| crystal | symmetry | system | theory | remark | result |
|---|---|---|---|---|---|
| CrIrPd6 | No. 123 | - | PBEsol | doubtful | DOS within ~0.2 eV of E_F 1.399 states/eV per atom; spin polarization P close to the Fermi level 21.34 %; highest spin magnetic moment among all atomic sites 2.950 μ_B |
| Ti3Pd2PtIn3 | No. 189 | - | HISS | - | DOS within ~0.2 eV of E_F 0.238 states/eV per atom; spin polarization P close to the Fermi level -54.86 %; highest spin magnetic moment among all atomic sites 1.041 μ_B |
| Rh2Ni3 | No. 71 | (001) biaxial strain, ε = +0.75% | PBEsol | - | DOS within ~0.2 eV of E_F 1.961 states/eV per atom; spin polarization P close to the Fermi level -0.14 %; E_strained − E_unstrained 1.484 meV per atom; average in-plane stress (σ_xx + σ_yy)/2 (tensile > 0) 3.066 GPa |
| Y2Al3Si2 | No. 12 | (100) biaxial strain, ε = -1.2% | mBEEF | - | DOS within ~0.2 eV of E_F 0.271 states/eV per atom |